Calculated properties

HISS predicts that hexagonal LaH3O3 has a calculated energy band gap of 6.27 eV. HSE06+D3(BJ) predicts that an As-for-Se substitution in ordered InTe0.5Se0.5 (Cm) (1 in 9) has a calculated max. energy gap near EF of 0.771 eV and a calculated E_gap (HOMO-LUMO) of 0.000 eV. DFT (PBEsol) gives a Ru-for-Ti substitution (site 2 of 3) in Ti2S3 (R-3) (1 in 12) a mean density of states in a window of roughly ±0.4 eV centred on EF of 0.596 states/eV per atom. DFT (PBEsol) predicts that a neutral native Rh interstitial in LaRh2P2 (P3221) (30-atom cell, from the pure elements) has a formation enthalpy of 0.29 eV.